{"compound": "cubic NbOsSb", "space_group": "#216", "system": "neutral osmium vacancy, supercell size: 24 atoms", "method": "PBEsol+DMFT", "max. long-lived d moment (PM state) [μ_B]": 0.197, "instantaneous d-shell moment (maximum over sites) [μ_B]": 1.726}
{"compound": "D03 Fe₃Ga", "space_group": "#225", "system": "lead at the gallium position, 1 in every 8 substituted", "method": "PBEsol+DMFT", "max. long-lived d moment (PM state) [μ_B]": 2.392, "instantaneous d-shell moment (maximum over sites) [μ_B]": 2.652}
{"compound": "tetragonal Fe₂PtPdNi₂", "space_group": "#123", "method": "PBEsol+DMFT", "max. long-lived d moment (PM state) [μ_B]": 2.632, "instantaneous d-shell moment (maximum over sites) [μ_B]": 2.830}
{"compound": "CuAu-type NiPt", "system": "chromium at the nickel position, 1 in every 16 substituted", "method": "PBEsol+DMFT", "max. long-lived d moment (PM state) [μ_B]": 2.655, "instantaneous d-shell moment (maximum over sites) [μ_B]": 3.148}
{"compound": "Ta2CrS6", "space_group": "C2/m", "system": "neutral Ta vacancy, 36-atom cell", "method": "PBEsol+DMFT", "max. long-lived d moment (PM state) [μ_B]": 2.937, "instantaneous d-shell moment (maximum over sites) [μ_B]": 3.203}
{"compound": "tetragonal VSiTe", "space_group": "#129", "method": "PBEsol+DMFT", "max. long-lived d moment (PM state) [μ_B]": 0.337, "instantaneous d-shell moment (maximum over sites) [μ_B]": 1.895, "quasiparticle mass renormalisation": 1.316}
{"compound": "LaMnO3", "space_group": "Pnma", "method": "PBEsol+DMFT", "max. long-lived d moment (PM state) [μ_B]": 3.862, "instantaneous d-shell moment (maximum over sites) [μ_B]": 3.997}
{"compound": "Mn₂AlO₆", "system": "(10-10)-oriented film, around 8 Å in thickness, indices relative to the ordered structure's axes", "method": "PBEsol+DMFT", "max. long-lived d moment (PM state) [μ_B]": 2.809, "instantaneous d-shell moment (maximum over sites) [μ_B]": 3.045}
{"compound": "trigonal Ba₃NiSb₂O₉", "space_group": "#164", "system": "neutral copper at an interstitial site, supercell size: 30 atoms", "method": "PBEsol+DMFT", "max. long-lived d moment (PM state) [μ_B]": 1.852, "instantaneous d-shell moment (maximum over sites) [μ_B]": 1.893}
{"compound": "Sr2Rh4NiSb3", "space_group": "C222", "system": "Ag substituting for Rh (site 2 of 3), 1 in 12", "method": "PBEsol+DMFT", "max. long-lived d moment (PM state) [μ_B]": 0.512, "instantaneous d-shell moment (maximum over sites) [μ_B]": 1.159}
{"compound": "cubic perovskite SrFeO₃", "space_group": "#221", "system": "hafnium at the strontium position, 1 in every 7 substituted", "method": "PBEsol+DMFT", "max. long-lived d moment (PM state) [μ_B]": 4.163, "instantaneous d-shell moment (maximum over sites) [μ_B]": 4.265}
{"compound": "CrCo₂In Heusler alloy", "system": "tin at the indium position, 1 in every 8 substituted", "method": "PBEsol+DMFT", "max. long-lived d moment (PM state) [μ_B]": 3.146, "instantaneous d-shell moment (maximum over sites) [μ_B]": 3.480}
{"compound": "chalcopyrite AgGaSe₂", "space_group": "#122", "system": "molybdenum at the gallium position, 1 in every 10 substituted", "method": "PBEsol+DMFT", "max. long-lived d moment (PM state) [μ_B]": 1.007, "instantaneous d-shell moment (maximum over sites) [μ_B]": 1.756}
{"compound": "Mn3Fe8Si5", "space_group": "Pm-3m", "system": "neutral Si vacancy (site 3 of 3), 32-atom cell", "method": "PBEsol+DMFT", "max. long-lived d moment (PM state) [μ_B]": 2.552, "instantaneous d-shell moment (maximum over sites) [μ_B]": 2.935}
{"compound": "tetragonal La₄CoBi₂", "space_group": "#139", "system": "(100) surface plane, 7.4 Å thick film", "method": "PBEsol+DMFT", "max. long-lived d moment (PM state) [μ_B]": 0.107, "instantaneous d-shell moment (maximum over sites) [μ_B]": 1.404, "quasiparticle mass renormalisation": 1.033}
{"compound": "monoclinic MnPdO₄", "space_group": "#12", "method": "PBEsol+DMFT", "remark": "not the ground state", "max. long-lived d moment (PM state) [μ_B]": 2.945, "instantaneous d-shell moment (maximum over sites) [μ_B]": 3.147}